Computed values

amorphous InGaZnO4, In atom (bonded to 5 O; 3.20 Å from the defect) at interstitial H (charge -1; as H on metal; nearest metals In at 1.7 Å, Ga at 2.4 Å, In at 2.6 Å, In at 3.1 Å and In at 3.2 Å) by LAK on r2SCAN geometries (remark: such values missed their lab check, which had only other elements; a learned potential made the glass; usually not the lowest form at this charge) -> indium-115 quadrupolar coupling C_Q 166 MHz
methylated amorphous SiO$_2$ as a model for SiOCH, with 2.8 Si–CH$_3$ nm⁻² and 1.4 OH nm⁻², reaction [C8H17O3P]H* + RuO4 → [C8H17O3P]ORuO2(OH)* at a full inhibitor layer of octylphosphonic acid (bound by OctPO3H2 + OH* → PC8H18O3* + H2O; 0.7 per nm²), 1.45 nm² cell by ωB97M-V//r2SCAN+rVV10 (remark: not checked against measurements; one patch of a glass that a learned potential made; the slab may have a lower form) -> reaction energy with the products still adsorbed, referenced to the separated reactants -2.71 eV